Calculated properties

gas-phase DEA reaction SiF2Cl + e⁻ → SiF2 + Cl⁻
functional: r2SCAN-D4//ωB97X-D3(BJ)
remark: not checked against measurements
thermochemical threshold energy at 0 K: -0.58 eV

electron-induced heterolytic cleavage of gas-phase CrI into the Cr cation and the I anion
functional: ωB97M-V//ωB97X-D3(BJ)
remark: not checked against measurements
thermochemical threshold energy at 0 K: 6.48 eV

gas-phase dissociative ionization e⁻ + RhMe(CO)3 → Rh(CO)3 + CH3⁺ + 2 e⁻
functional: PBE0-D3(BJ)//ωB97X-D3(BJ)
remark: not checked against measurements
thermochemical threshold energy at 0 K: 12.30 eV

gas-phase dissociative electron attachment e⁻ + Si(CH2Ph)Cl3 → Si(CH2Ph)Cl2⁻ + Cl
functional: PBE0-D3(BJ)//ωB97X-D3(BJ)
remark: not checked against measurements
thermochemical threshold energy at 0 K: 2.37 eV

the gas-phase dissociative ionization e⁻ + BHEt → BH + C2H5⁺ + 2 e⁻
functional: B2GP-PLYP-D3(BJ)//ωB97X-D3(BJ)
remark: not checked against measurements
thermochemical threshold energy at 0 K: 11.58 eV

gas-phase dissociative electron attachment e⁻ + SiMe2F → SiMe2 + F⁻
functional: CCSD(T)//ωB97X-D3(BJ)
remark: not checked against measurements
thermochemical threshold energy at 0 K: 2.14 eV

gas-phase dissociative ionization e⁻ + MeSH → CH2SH⁺ + H + 2 e⁻, parent molecule: methanethiol
functional: CCSD(T)//ωB97X-D3(BJ)
remark: not checked against measurements
thermochemical threshold energy at 0 K: 11.54 eV

gas-phase dissociative electron attachment e⁻ + BHMeCl → BMeCl + H⁻
functional: B2GP-PLYP-D3(BJ)//ωB97X-D3(BJ)
remark: not checked against measurements
thermochemical threshold energy at 0 K: 3.85 eV

gas-phase dissociative ionization e⁻ + B(O)Me → BO + CH3⁺ + 2 e⁻
functional: B2GP-PLYP-D3(BJ)//ωB97X-D3(BJ)
remark: not checked against measurements
thermochemical threshold energy at 0 K: 14.61 eV

gas-phase dissociative ionization e⁻ + GeCl2(OEt) → GeCl(OEt)⁺ + Cl + 2 e⁻
functional: PBE0-D3(BJ)//ωB97X-D3(BJ)
remark: not checked against measurements
thermochemical threshold energy at 0 K: 11.34 eV

gas-phase dissociative ionization e⁻ + InMe(NHMe) → In(NHMe) + CH3⁺ + 2 e⁻
functional: CCSD(T)//ωB97X-D3(BJ)
remark: not checked against measurements
thermochemical threshold energy at 0 K: 10.58 eV

the gas-phase dissociative electron attachment e⁻ + GeF2Cl → GeFCl + F⁻
functional: B2GP-PLYP-D3(BJ)//ωB97X-D3(BJ)
remark: not checked against measurements
thermochemical threshold energy at 0 K: -0.32 eV

gas-phase dipolar dissociation e⁻ + AlCl3(NH3) → AlCl3⁻ + NH3⁺ + e⁻
functional: ωB97M-V//ωB97X-D3(BJ)
remark: not checked against measurements
thermochemical threshold energy at 0 K: 10.45 eV

gas-phase ion-pair process e⁻ + AlCl2(NCO) → AlCl2⁺ + NCO⁻ + e⁻
functional: ωB97M-V//ωB97X-D3(BJ)
remark: not checked against measurements
thermochemical threshold energy at 0 K: 9.46 eV

the gas-phase dissociative ionization e⁻ + CrOBr → CrO + Br⁺ + 2 e⁻
functional: PBE0-D3(BJ)//ωB97X-D3(BJ)
remark: not checked against measurements
thermochemical threshold energy at 0 K: 15.40 eV

gas-phase DEA reaction SiClI2 + e⁻ → SiI2 + Cl⁻
functional: B2GP-PLYP-D3(BJ)//ωB97X-D3(BJ)
remark: not checked against measurements
thermochemical threshold energy at 0 K: -0.56 eV

formation of [TiCl3]⁻ together with rearranged [O2CH]⁺ by electron impact on TiCl3(O2CH)(g)
functional: ωB97M-V//ωB97X-D3(BJ)
remark: not checked against measurements; far from the other functionals
thermochemical threshold energy at 0 K: 9.08 eV

the gas-phase dissociative electron attachment e⁻ + SiCl3(NCO) → SiCl3⁻ + NCO
functional: r2SCAN-D4//ωB97X-D3(BJ)
remark: not checked against measurements
thermochemical threshold energy at 0 K: 2.14 eV

the gas-phase dissociative ionization e⁻ + AsHF2 → AsHF + F⁺ + 2 e⁻
functional: PBE0-D3(BJ)//ωB97X-D3(BJ)
remark: not checked against measurements
thermochemical threshold energy at 0 K: 21.92 eV

gas-phase dissociative ionization e⁻ + WCl5(OEt) → WCl5⁺ + OEt + 2 e⁻
functional: B2GP-PLYP-D3(BJ)//ωB97X-D3(BJ)
remark: not checked against measurements; a structure keeps a stray imaginary mode
thermochemical threshold energy at 0 K: 11.53 eV

gas-phase dissociative electron attachment e⁻ + n-C3F7 → C2F4 + CF3⁻, parent molecule: heptafluoropropyl radical
functional: B2GP-PLYP-D3(BJ)//ωB97X-D3(BJ)
remark: not checked against measurements
thermochemical threshold energy at 0 K: 0.08 eV

gas-phase dissociative electron attachment e⁻ + SnH2(NMe3) → SnH(NMe3) + H⁻
functional: B2GP-PLYP-D3(BJ)//ωB97X-D3(BJ)
remark: not checked against measurements
thermochemical threshold energy at 0 K: 2.17 eV

gas-phase dissociative electron attachment e⁻ + TaEtCl → TaEt⁻ + Cl
functional: PBE0-D3(BJ)//ωB97X-D3(BJ)
remark: not checked against measurements; a ground state's spin is unsure
thermochemical threshold energy at 0 K: 4.60 eV

polar dissociation of an isolated CrO2Cl(NH2) molecule to CrO2(NH2)⁺ and Cl⁻ by electron impact
functional: PBE0-D3(BJ)//ωB97X-D3(BJ)
remark: not checked against measurements
thermochemical threshold energy at 0 K: 9.20 eV

the gas-phase dissociative electron attachment e⁻ + AsH2(NEtMe) → AsH(NEtMe) + H⁻
functional: r2SCAN-D4//ωB97X-D3(BJ)
remark: not checked against measurements
thermochemical threshold energy at 0 K: 2.03 eV

gas-phase ion-pair formation e⁻ + GeH2(OMe)2 → GeH2(OMe)⁻ + OCH3⁺ (rearranged) + e⁻
functional: PBE0-D3(BJ)//ωB97X-D3(BJ)
remark: not checked against measurements
thermochemical threshold energy at 0 K: 9.26 eV

the gas-phase ion-pair formation e⁻ + Si(NMe2)2(NEtMe) → Si(NMe2)2⁺ + NEtMe⁻ + e⁻
functional: PBE0-D3(BJ)//ωB97X-D3(BJ)
remark: not checked against measurements
thermochemical threshold energy at 0 K: 8.86 eV

gas-phase DEA reaction HNC + e⁻ → NH + C⁻, parent molecule: hydrogen isocyanide
functional: CCSD(T)//ωB97X-D3(BJ)
remark: not checked against measurements
thermochemical threshold energy at 0 K: 7.73 eV

the gas-phase dissociative electron attachment e⁻ + MgCp(SH) → Mg(SH)⁻ + Cp
functional: r2SCAN-D4//ωB97X-D3(BJ)
remark: not checked against measurements
thermochemical threshold energy at 0 K: 2.17 eV

the gas-phase dissociative electron attachment e⁻ + TaMe → Ta + CH3⁻
functional: PBE0-D3(BJ)//ωB97X-D3(BJ)
remark: not checked against measurements; an atom's spin-orbit lowering may be too small
thermochemical threshold energy at 0 K: 2.61 eV

gas-phase dissociative electron attachment e⁻ + SiH3(NEtMe) → SiH3⁻ + NEtMe
functional: ωB97M-V//ωB97X-D3(BJ)
remark: not checked against measurements
thermochemical threshold energy at 0 K: 2.36 eV

the gas-phase dissociative ionization e⁻ + Te(SiMe3)2 → Te(SiMe3) + SiMe3⁺ + 2 e⁻
functional: PBE0-D3(BJ)//ωB97X-D3(BJ)
remark: not checked against measurements
thermochemical threshold energy at 0 K: 9.16 eV